Calculated properties

Q: What does r2SCAN give for diffusion of Ta along the Σ9 (221)[1-10] symmetric tilt grain boundary of fcc Rh (remark: this method missed its lab check)?
A: The activation enthalpy of diffusion in the [1-10] direction, including any defect formation enthalpy is 2.65 eV, the activation enthalpy of diffusion in the [11-4] direction, including any defect formation enthalpy is 2.74 eV, the minimum activation energy over directions, referenced to bulk diffusion is -1.06 eV and the difference between grain-boundary and bulk activation energies plus segregation energy (lowest-barrier direction) is -1.27 eV.

Task: estimate the LAK ΔSCF on r2SCAN geometries result for an O atom (neighbours Ga at 1.96 Å (which has 5 O), Zn at 2.06 Å (5 O), In at 2.11 Å (5 O), In at 2.32 Å (5 O); 2.42 Å from the defect) at an O vacancy (charge +2; the missing O was bonded to 2 In, 1 Ga and 1 Zn; nearest metals In at 2.1 Å, Ga at 2.2 Å, In at 2.3 Å, Zn at 2.6 Å and In at 3.2 Å) in amorphous indium gallium zinc oxide with an atomic ratio of In:Ga:Zn = 2:3:1 (remark: not checked against measurements; a learned potential made the glass; without the cell's charged background, about 0.2 eV higher per unit of positive charge).
Answer: O 1s BE shift vs. mean O BE of the defect-free film 0.57 eV

Task: estimate the HSE06 result for a regular Si-Si bond with an added O atom near the SiO<sub>2</sub>/Si(001) interface (0.2 Å from interface 2 on the amorphous SiO<sub>2</sub> side) (remark: one site in one model; not checked against measurements).
Answer: binding energy E<sub>b</sub> referenced to an isolated O atom, positive for a bound state, with the defect charge unchanged at 0 6.76 eV, energy required to remove O as a free atom with E<sub>F</sub> at the top of the Si valence band 6.76 eV, energy required to remove O as a free atom with E<sub>F</sub> at the center of the Si bandgap 6.76 eV and binding energy E<sub>b</sub> with respect to a free O atom (E<sub>F</sub> at the Si CBM, E<sub>b</sub> > 0 if bound) 6.76 eV

Q: What does HSE06 give for Mg on Ga's site next to a vacancy of P in zinc-blende GaP (F-43m) (in its lowest form at each charge) (remark: not checked against measurements)?
A: The relaxation volume at charge -1, Fermi level at the top of the valence band is -12.1 Å3, the relaxation volume of the defect with charge -1, electron chemical potential at the CBM is -8.8 Å3, the lower bound over defect orientations of the formation energy change per unit tensile biaxial strain in the (001) plane, charge -1, Fermi level at VBM is 40 meV/%, the maximum dE_f/dε over defect orientations for biaxial tensile strain in the (001) plane, q = -1, E<sub>F</sub> at the VBM is 147 meV/%, the rate of change of the formation energy with uniaxial-stress tensile strain along [110], q = -1, Fermi energy at the valence band edge, lowest value over orientations is -10 meV/% and the strain coefficient of the formation energy (tension positive) for uniaxial loading along [110] with free lateral relaxation, most positive over orientations, charge -1, Fermi level at E<sub>V</sub> is 94 meV/%.

Task: estimate the PBEsol on r2SCAN geometries result for vacancy-assisted Ta migration in IrAl (Pm-3m) (substitutional on the Ir site, paired with V_Ir) (remark: not checked against measurements; an upper bound; activation energies built on it missed their lab check).
Answer: barrier to long-range 3D migration 4.69 eV and highest transition-state energy among the impurity hops, referenced to the ground-state impurity–vacancy complex 2.86 eV

Q: What does binary-encounter-Bethe (BEB) theory on Hartree-Fock orbitals with an ωB97M-V threshold give for gaseous SiCl3(OtBu) (name: (tert-butoxy)trichlorosilane) (remark: this method missed its lab check)?
A: The maximum total electron-impact ionization cross section is 22.3 Å².

Task: estimate the HSE06 on r2SCAN+rVV10 geometries result for polar orthorhombic (Pca21) HfO<sub>2</sub> with Sc on 6.25% of the cation sites and W on 3.12% of the cation sites (fully relaxed at zero stress, one Hf<sub>29</sub>Sc<sub>2</sub>WO<sub>64</sub> special quasirandom structure, uniform switching path that exchanges the polar and spacer layers) (remark: not checked against measurements; may be too low, as this method's own top may lie elsewhere; another path to the same state is lower).
Answer: ferroelectric switching energy barrier 37.8 meV per formula unit

Task: estimate the r2SCAN+rVV10 result for Pca2₁ HfO<sub>2</sub> with 6.25% Ba on cation sites, compensated by vacancies on 3.12% of O sites (film orientation (111), -2% biaxial strain, Hf<sub>30</sub>Ba<sub>2</sub>O<sub>62</sub> simulation cell, one quasi-random structure).
Answer: mean Bader net atomic charge on barium 1.52 e, mean Bader net atomic charge on hafnium 2.71 e and mean Bader net atomic charge on oxygen -1.36 e

Task: estimate the rev-vdW-DF2 on r2SCAN+rVV10 geometries result for one N2 molecule in Sc<sub>2</sub>O<sub>3</sub> (amorphous) (lowest-energy site in one cell, centered 1.81 Å from the nearest atom of the pristine glass, shortest contact N–Sc 2.25 Å) (remark: not checked against measurements; a learned potential made the glass; bonds of the glass change; for the intact gas, which may also react with the glass).
Answer: binding energy of the dissolved species in the host (free gas as zero, negative if bound) 2.18 eV

Q: What does r2SCAN-D4/SMD//B3LYP-D4 give for aqueous H<sub>2</sub>O<sub>2</sub>/HCl oxidation of the Si-H bond, with Si(SiH<sub>3</sub>)(OH)<sub>2</sub>-H as a cluster model of silicon (extra explicit H2O: 3, etchant: 1 M and preassociated, oxidation: multistep) (remark: this method missed its lab check; the change with temperature is unreliable)?
A: The log₁₀(k<sub>TST</sub>/s⁻¹) per bond (80 °C, [preassociated etchant] = 1 M) is 1.9.

Q: What does ωB97M-V//ωB97X-D3(BJ) give for the precursor complex in the gas-phase ligand metathesis of Zr(CH<sub>3</sub>)<sub>3</sub>Cl with Al(CH<sub>3</sub>)<sub>3</sub> giving Zr(CH<sub>3</sub>)<sub>4</sub> and Al(CH<sub>3</sub>)<sub>2</sub>Cl (total electron spin 0) (remark: not checked against measurements)?
A: The relative enthalpy at 298 K (vs. separated reactants) is -74.4 kJ mol⁻¹.

Task: estimate the collision theory for hard spheres 5 Å across result for the gas-phase abstraction WCl5 + GeH3 → WCl4 + GeH3Cl (remark: not checked against measurements; no saddle was found, and the real rate may be far lower; one step's saddle wasn't found in DFT).
Answer: log10 k<sub>∞</sub> at 100 °C (upper limit, k<sub>∞</sub> in cm³ molecule⁻¹ s⁻¹) -9.6, log10 k<sub>∞</sub> at 200 °C (upper limit, k<sub>∞</sub> in cm³ molecule⁻¹ s⁻¹) -9.5, log10 k<sub>∞</sub> at 300 °C (upper limit, k<sub>∞</sub> in cm³ molecule⁻¹ s⁻¹) -9.5 and log10 k<sub>∞</sub> at 400 °C (upper limit, k<sub>∞</sub> in cm³ molecule⁻¹ s⁻¹) -9.4

Task: estimate the r2SCAN molecular dynamics result for the recoil ejection of HfF from the surface of initially bare monoclinic HfO2(-111), then modified (O replaced by 2 F: 1.5 per nm²) (kick along the outward normal to the group HfF as a whole with ligands that it shared with its neighbours, which has 6 Hf-O and 1 F-Hf bonds to the surface and whose Hf lies 1.93 Å below the highest atom, 1.31 nm² cell at 0 K, one trajectory after a recoil of 25.41 eV, the departing fragment being the kicked atoms with any ligands that hung on them, less any that have broken away).
Answer: peak retarding force on the leaving fragment 6.15 eV/Å and rise of the departing fragment at the maximum attractive force 4.10 angstrom

Task: estimate the rev-vdW-DF2//r2SCAN+rVV10 result for the reaction O(surface) + H2S(g) → S(surface) + H2O(g) on clean bixbyite Y<sub>2</sub>O<sub>3</sub>(111) with 4.6 O/nm² exchanged for S (1.94 nm² supercell) (remark: not checked against measurements; a rebuilt layer, which a real surface needn't reach).
Answer: mean reaction energy between zero coverage and this coverage 0.13 eV and incremental reaction energy, averaged from 3.1 per nm² up to this coverage 0.31 eV

Task: estimate the r2SCAN+rVV10 result for calcium-doped zinc blende ZnS, 8.33 at.% on the cation sublattice (zero stress, one Zn<sub>44</sub>Ca<sub>4</sub>S<sub>48</sub> special quasirandom structure (SQS)) (remark: not checked against measurements).
Answer: energy relative to the wurtzite phase -1.2 meV per formula unit

Q: What does r2SCAN+rVV10 give for one HF molecule in regular-density glassy SiO<sub>2</sub> (structure created by bond switching) (at one cell's bottleneck, in a ring of 8 Si and 8 O atoms, centred 1.98 Å from the nearest atom of the undisturbed glass, closest contact H to O 1.60 Å) (remark: not checked against measurements; the glass is a bond-switching model)?
A: The permeation barrier (highest point on the lowest-barrier path through the glass, relative to the free gas) is 0.07 eV, the migration barrier from the lowest-energy site to the highest saddle point on the most favorable path through the glass is 0.67 eV and the ZPVE contribution to the permeation energy barrier is 0.08 eV.